DFT results

When BrSeV (C2/m, No. 12) is calculated with r²SCAN+rVV10 shifted to the HSE06 gap, the index of refraction for 589 nm light polarized perpendicular to the bc-plane is 2.52, the index of refraction along b at a wavelength of 589 nm is 3.14 and the refractive index along the c axis at 589 nm is 3.48.

When Cl6PdRbSc (P312, No. 149) is calculated with r²SCAN+rVV10 shifted to the HSE06 gap, the refractive index for 589 nm light polarised normal to the c axis is 1.85 and the refractive index along the c axis at 589 nm is 1.79.

We ran r²SCAN+rVV10 shifted to the HSE06 gap on C12H12CdN12 (P-1, No. 2) and found that its refractive index n at 46° from [100] (λ = 589 nm) is 1.52, its refractive index at 589 nm at 9° to the c axis is 1.65 and its principal refractive index at 589 nm (20° from b) is 1.93.

We ran r²SCAN+rVV10 shifted to the HSE06 gap on In2S3Zr (P21/m, No. 11) and found that its refractive index at 589 nm at 36° to the c axis is 3.99, its refractive index n at 26° from [100] (λ = 589 nm) is 3.71 and its index of refraction along b at a wavelength of 589 nm is 4.25.

When ordered CrSe0.5S1.5 (P3m1, No. 156) is calculated with r²SCAN+rVV10 shifted to the HSE06 gap, the refractive index for 589 nm light polarised normal to the c axis is 4.60 and the refractive index along the c axis at 589 nm is 3.56.

When Cs2TiO2S (Cmcm) is calculated with r²SCAN shifted to the HSE06 gap, the refractive index n_a at 589 nm is 1.98, the index of refraction along b at a wavelength of 589 nm is 2.14 and the refractive index along the c axis at 589 nm is 2.08.

We ran r²SCAN+rVV10 shifted to the HSE06 gap on C10H22N4S2 (P21/c, No. 14) and found that its refractive index at 589 nm at 43° to the c axis is 1.59, its index of refraction along b at a wavelength of 589 nm is 1.74 and its refractive index n at 29° from [100] (λ = 589 nm) is 1.78.

When Mn3O8Sr2 (C2/m, No. 12) is calculated with r²SCAN+U shifted to the HSE06 gap, the principal refractive index at 589 nm (axis close to the bc-plane normal) is 2.14, the refractive index at 589 nm at 3° to the c axis is 2.34 and the index of refraction along b at a wavelength of 589 nm is 2.35.

When C16H22N4NiO10S2 (P-1, No. 2) is calculated with r²SCAN+rVV10 shifted to the HSE06 gap, the principal refractive index at 589 nm (53° from b) is 1.64, the refractive index at 589 nm at 32° to the c axis is 1.79 and the refractive index n at 29° from [100] (λ = 589 nm) is 1.83.

We ran r²SCAN+rVV10 shifted to the HSE06 gap on C14H15FO3S (P-1, No. 2) and found that its refractive index at 589 nm at 17° to the c axis is 1.60, its refractive index n at 16° from [100] (λ = 589 nm) is 1.80 and its index of refraction at 589 nm for light polarized almost perpendicular to the ac-plane is 1.88.

When magnesium orthosilicate (Mg2SiO4) (Cmc21, No. 36) is calculated with r²SCAN shifted to the HSE06 gap, the refractive index n_a at 589 nm is 1.74, the index of refraction along b at a wavelength of 589 nm is 1.73 and the refractive index along the c axis at 589 nm is 1.72. As measured, Mg2SiO4 (forsterite) has a refractive index of 1.67 (at 589 nm, single value for birefringent crystal).

We ran r²SCAN+rVV10 shifted to the HSE06 gap on Br6Li2Sn (R-3, No. 148) and found that its refractive index for 589 nm light polarised normal to the c axis is 2.06 and its refractive index along the c axis at 589 nm is 2.04.

When Rb2NiVS4 (Fddd) is calculated with r²SCAN+rVV10 shifted to the HSE06 gap, the refractive index n_a at 589 nm is 2.96, the index of refraction along b at a wavelength of 589 nm is 1.98 and the refractive index along the c axis at 589 nm is 2.46.

We ran r²SCAN+rVV10 shifted to the HSE06 gap on CsTaI6 (C2/c) and found that its refractive index n at 39° from [100] (λ = 589 nm) is 3.52, its refractive index at 589 nm at 28° to the c axis is 3.62 and its index of refraction along b at a wavelength of 589 nm is 3.66.

When BaS16V12 (Cm, No. 8) is calculated with r²SCAN shifted to the HSE06 gap, the refractive index at 589 nm at 26° to the c axis is 3.62, the principal refractive index at 589 nm (25° from b) is 3.75 and the principal refractive index at 589 nm (axis close to the bc-plane normal) is 4.04.

When calcite-type vanadium borate (R-3c, No. 167) is calculated with r²SCAN+U shifted to the HSE06 gap, the refractive index for 589 nm light polarised normal to the c axis is 2.06 and the refractive index along the c axis at 589 nm is 2.01.

When Cl15FePa6 (I4/mmm, No. 139) is calculated with r²SCAN+U+rVV10 shifted to the HSE06 gap, the refractive index for 589 nm light polarised normal to the c axis is 2.06 and the refractive index along the c axis at 589 nm is 2.46.

When Rb2KUTe4 (P2/m) is calculated with r²SCAN+rVV10 shifted to the HSE06 gap, the refractive index n at 51° from [100] (λ = 589 nm) is 2.28, the index of refraction along b at a wavelength of 589 nm is 2.41 and the refractive index at 589 nm at 34° to the c axis is 3.14.

When Ca3MgO4 (P4/mmm) is calculated with r²SCAN shifted to the HSE06 gap, the refractive index for 589 nm light polarised normal to the c axis is 1.83 and the refractive index along the c axis at 589 nm is 1.82.

When F6K2LiPd (I4/mmm, No. 139) is calculated with r²SCAN shifted to the HSE06 gap, the refractive index for 589 nm light polarised normal to the c axis is 1.64 and the refractive index along the c axis at 589 nm is 1.61.

When C24H20N6O2 (P-1) is calculated with r²SCAN+rVV10 shifted to the HSE06 gap, the refractive index n at 20° from [100] (λ = 589 nm) is 1.67, the principal refractive index at 589 nm (53° from b) is 1.89 and the refractive index at 589 nm at 29° to the c axis is 2.16.

We ran r²SCAN+rVV10 shifted to the HSE06 gap on C17H13F3O2S (P-1, No. 2) and found that its refractive index n at 47° from [100] (λ = 589 nm) is 1.66, its principal refractive index at 589 nm (32° from b) is 1.87 and its refractive index at 589 nm at 36° to the c axis is 1.97.

We ran r²SCAN+rVV10 shifted to the HSE06 gap on TaIrSe4 (Cm) and found that its index of refraction along b at a wavelength of 589 nm is 3.37, its index of refraction for 589 nm light polarized perpendicular to the bc-plane is 3.38 and its refractive index along the c axis at 589 nm is 4.24.

We ran r²SCAN+U shifted to the HSE06 gap on Ca2F8Mo (C2/m, No. 12) and found that its refractive index n at 44° from [100] (λ = 589 nm) is 1.55, its refractive index at 589 nm at 28° to the c axis is 1.58 and its index of refraction along b at a wavelength of 589 nm is 1.59.